Simulation summary

Task: estimate the PET-OMAD-S (machine-learned potential) result for KLuO2 in P63/mmc.
Answer: lowest optical phonon at the zone centre (negative if imaginary) 45.66 cm⁻¹

Task: estimate the PET-OMat-S (machine-learned potential) result for ilmenite NiTiO3 in R-3 (+4.5% uniaxial strain along [1-100]) (remark: not the ground state).
Answer: lowest optical phonon at the zone centre (negative if imaginary) 172.3 cm⁻¹

Q: What does HSE12s give for In2Te5 in I4/m?
A: The lowest optical phonon at the zone centre (negative if imaginary) is 46.07 cm⁻¹.

Q: What does r2SCAN give for PbGe2Te3 in Cm (+2% equibiaxial strain in (001))?
A: The lowest optical phonon at the zone centre (negative if imaginary) is 46.67 cm⁻¹.

Task: estimate the HSE06 result for YMoC2 in P63/mmc.
Answer: lowest optical phonon at the zone centre (negative if imaginary) 132.4 cm⁻¹

Task: estimate the PBEsol result for La2FeZnO6 in R-3 (at p = 10 GPa).
Answer: lowest optical phonon at the zone centre (negative if imaginary) 69.08 cm⁻¹

Task: estimate the PBEsol result for kotulskite (PdTe) (+2.4% uniaxial strain parallel to [1-100]).
Answer: lowest optical phonon at the zone centre (negative if imaginary) 64.75 cm⁻¹

Task: estimate the HISS result for TiMoN in P4/nmm.
Answer: lowest optical phonon at the zone centre (negative if imaginary) 152.9 cm⁻¹

Task: estimate the r2SCAN+D3(BJ) result for tellurobismuthite (Bi2Te3) (at p = 4.5 GPa).
Answer: lowest optical phonon at the zone centre (negative if imaginary) 47.10 cm⁻¹, mean lattice thermal conductivity at 300 K 3.398 W/(m K), lattice thermal conductivity across the c axis at 300 K 3.575 W/(m K), lattice thermal conductivity along the c axis at 300 K 3.044 W/(m K) and mean lattice thermal conductivity at 300 K with a single isotope of each element 3.435 W/(m K)
In experiments on Bi2Te3 (R-3m) at ambient pressure, the thermal conductivity is 1.6 W/(m K) (lattice part, approximate) and the thermal conductivity is 0.007 W/(cm K) (along c, 298 K). In experiments on Bi2Te3 (rhombohedral, R-3m) at ambient pressure, the thermal conductivity is 1.5 W/(m K) (in the basal plane, approximate value).

Task: estimate the PBEsol result for GaAl2PAs2 in I-4m2.
Answer: lowest optical phonon at the zone centre (negative if imaginary) 79.53 cm⁻¹, mean electronic relative permittivity 10.19 and long-wavelength refractive index (mean over directions) 3.192

Task: estimate the r2SCAN result for Ti6C in P-31m.
Answer: lowest optical phonon at the zone centre (negative if imaginary) 138.8 cm⁻¹

Q: What does PBEsol give for Sc2NiAl in P4/mmm?
A: The lowest optical phonon at the zone centre (negative if imaginary) is 118.0 cm⁻¹.

Task: estimate the PBEsol result for Nb3Ir in Pm-3n.
Answer: lowest optical phonon at the zone centre (negative if imaginary) 109.3 cm⁻¹

Q: What does r2SCAN give for YLu3Sb2S2 in Cm?
A: The lowest optical phonon at the zone centre (negative if imaginary) is 66.45 cm⁻¹.

Q: What does r2SCAN+rVV10 give for SnGe2SeTe2 in P3m1?
A: The lowest optical phonon at the zone centre (negative if imaginary) is 51.62 cm⁻¹.

Q: What does PET-MAD-S 1.6 (machine-learned potential) give for K2InCl5 in C2 (lattice parameters set to K2InBr5 values)?
A: The lowest optical phonon at the zone centre (negative if imaginary) is 40.93 cm⁻¹.

Task: estimate the PBEsol result for YTaAs in I4/mmm ((001) biaxial strain, ε_∥ = +2.25%, ε_⊥ = 0).
Answer: lowest optical phonon at the zone centre (negative if imaginary) 115.3 cm⁻¹

Q: What does HSE06 give for K2SrIn in P4/mmm?
A: The lowest optical phonon at the zone centre (negative if imaginary) is 29.40 cm⁻¹.

Q: What does r2SCAN give for La2PdZnAs2O2 in P-4m2?
A: The lowest optical phonon at the zone centre (negative if imaginary) is 55.56 cm⁻¹.

Task: estimate the LDA result for HgZnSe2 in I-42d (at 4.5 GPa).
Answer: lowest optical phonon at the zone centre (negative if imaginary) -34.14 cm⁻¹

Task: estimate the SevenNet-l3i5 (machine-learned potential) result for CoPt2Ni in P2/m ((001) biaxial strain, ε_∥ = +2.4%, ε_⊥ = 0).
Answer: lowest optical phonon at the zone centre (negative if imaginary) 31.92 cm⁻¹

Q: What does GFN1-xTB (tight binding) give for W3MoS2Se6 in P3m1 ((0001) biaxial strain, ε_∥ = +1.5%, ε_⊥ = 0) (remark: doubtful: it relaxed to a cell whose proportions differ from the given one's by over 8%)?
A: The lowest optical phonon at the zone centre (negative if imaginary) is 13.88 cm⁻¹.

Q: What does r2SCAN give for CsSiSe3 in P-1?
A: The lowest optical phonon at the zone centre (negative if imaginary) is 33.89 cm⁻¹, the mean electronic relative permittivity is 4.860 and the long-wavelength refractive index (mean over directions) is 2.204.

Q: What does SevenNet-0 (machine-learned potential) give for NbAsS in Immm (+1.5% uniaxial strain parallel to [001])?
A: The lowest optical phonon at the zone centre (negative if imaginary) is 63.23 cm⁻¹.